{"formula": "YTa3O9", "sg": "P21/m", "case": "electrons", "xc": "HSE06 + SOC", "Seebeck coefficient at 600 K (doping 1e+18 per cm³) [μV/K]": -674, "Seebeck coefficient at 600 K (doping 1e+19 per cm³) [μV/K]": -476, "Seebeck coefficient at 600 K (doping 1e+20 per cm³) [μV/K]": -284, "Seebeck coefficient at 600 K (doping 1e+21 per cm³) [μV/K]": -116}
{"formula": "Zn₄B₆O₁₂Se", "sg": "I-43m", "case": "electron carriers", "xc": "HSE06 + SOC", "Seebeck coefficient at 600 K (doping 1e+18 per cm³) [μV/K]": -490, "Seebeck coefficient at 600 K (doping 1e+19 per cm³) [μV/K]": -295, "Seebeck coefficient at 600 K (doping 1e+20 per cm³) [μV/K]": -122}
{"formula": "BaSr3Ca2Mo2O12", "sg": "R3m", "case": "holes", "xc": "r²SCAN + SOC", "Seebeck coefficient at 600 K (doping 1e+18 per cm³) [μV/K]": 808, "Seebeck coefficient at 600 K (doping 1e+19 per cm³) [μV/K]": 610, "Seebeck coefficient at 600 K (doping 1e+20 per cm³) [μV/K]": 411, "Seebeck coefficient at 600 K (doping 1e+21 per cm³) [μV/K]": 214}
{"formula": "Hg₂SnSiP₄", "sg": "I-4", "case": "holes", "xc": "HSE06 + SOC", "Seebeck coefficient at 600 K (doping 1e+18 per cm³) [μV/K]": 638, "Seebeck coefficient at 600 K (doping 1e+19 per cm³) [μV/K]": 441, "Seebeck coefficient at 600 K (doping 1e+20 per cm³) [μV/K]": 252, "Seebeck coefficient at 600 K (doping 1e+21 per cm³) [μV/K]": 102}
{"formula": "Cu₃Mg₂SbO₆", "sg": "R-3c", "case": "holes", "xc": "HSE06 + SOC", "Seebeck coefficient at 600 K (doping 1e+18 per cm³) [μV/K]": 831, "Seebeck coefficient at 600 K (doping 1e+19 per cm³) [μV/K]": 633, "Seebeck coefficient at 600 K (doping 1e+20 per cm³) [μV/K]": 436, "Seebeck coefficient at 600 K (doping 1e+21 per cm³) [μV/K]": 245}
{"formula": "CsYZnSe₃", "sg": "Cmcm", "case": "holes", "xc": "r²SCAN + SOC", "Seebeck coefficient at 600 K (doping 1e+18 per cm³) [μV/K]": 600, "Seebeck coefficient at 600 K (doping 1e+19 per cm³) [μV/K]": 404, "Seebeck coefficient at 600 K (doping 1e+20 per cm³) [μV/K]": 217, "Seebeck coefficient at 600 K (doping 1e+21 per cm³) [μV/K]": 74}
{"formula": "LaHO", "sg": "P4/nmm", "case": "electrons", "xc": "HSE06 + SOC", "Seebeck coefficient at 600 K (doping 1e+18 per cm³) [μV/K]": -520, "Seebeck coefficient at 600 K (doping 1e+19 per cm³) [μV/K]": -324, "Seebeck coefficient at 600 K (doping 1e+20 per cm³) [μV/K]": -146, "Seebeck coefficient at 600 K (doping 1e+21 per cm³) [μV/K]": -70}
{"formula": "Ca₂PtO₄", "sg": "Cmmm", "case": "holes", "xc": "HSE06 + SOC", "Seebeck coefficient at 600 K (doping 1e+18 per cm³) [μV/K]": 719, "Seebeck coefficient at 600 K (doping 1e+19 per cm³) [μV/K]": 521, "Seebeck coefficient at 600 K (doping 1e+20 per cm³) [μV/K]": 324, "Seebeck coefficient at 600 K (doping 1e+21 per cm³) [μV/K]": 144}
{"formula": "tetragonal BaWO₄", "case": "holes", "xc": "HSE06 + SOC", "Seebeck coefficient at 600 K (doping 1e+18 per cm³) [μV/K]": 825, "Seebeck coefficient at 600 K (doping 1e+19 per cm³) [μV/K]": 627, "Seebeck coefficient at 600 K (doping 1e+20 per cm³) [μV/K]": 429, "Seebeck coefficient at 600 K (doping 1e+21 per cm³) [μV/K]": 234}
{"formula": "Ba6SrZr(BO3)6", "sg": "R-3", "case": "electrons", "xc": "r²SCAN + SOC", "remark": "The electrons are so heavy that they may hop rather than move in bands, which the calculation assumes", "Seebeck coefficient at 600 K (doping 1e+18 per cm³) [μV/K]": -783, "Seebeck coefficient at 600 K (doping 1e+19 per cm³) [μV/K]": -584, "Seebeck coefficient at 600 K (doping 1e+20 per cm³) [μV/K]": -386, "Seebeck coefficient at 600 K (doping 1e+21 per cm³) [μV/K]": -186}
{"formula": "Al₃BC", "sg": "P6₃/mmc", "case": "holes", "xc": "r²SCAN + SOC", "remark": "The undoped crystal's own electrons and holes change the coefficient by 10 μV/K or more up to 10¹⁸ per cm³ at 600 K and up to 10¹⁹ at 900 K, and the second set's often at heavier doping and lower temperature too. Those values hang on the gap, and on giving electrons and holes the same relaxation time. r2SCAN usually makes a gap too narrow. HSE06 gives these bands a gap of 0.99 eV", "Seebeck coefficient at 600 K (doping 1e+18 per cm³) [μV/K]": 606, "Seebeck coefficient at 600 K (doping 1e+19 per cm³) [μV/K]": 428, "Seebeck coefficient at 600 K (doping 1e+20 per cm³) [μV/K]": 236, "Seebeck coefficient at 600 K (doping 1e+21 per cm³) [μV/K]": 74}
{"formula": "tetragonal KN₃", "case": "electron carriers", "xc": "HSE06 + SOC", "Seebeck coefficient at 600 K (doping 1e+18 per cm³) [μV/K]": -620, "Seebeck coefficient at 600 K (doping 1e+19 per cm³) [μV/K]": -422, "Seebeck coefficient at 600 K (doping 1e+20 per cm³) [μV/K]": -235, "Seebeck coefficient at 600 K (doping 1e+21 per cm³) [μV/K]": -114}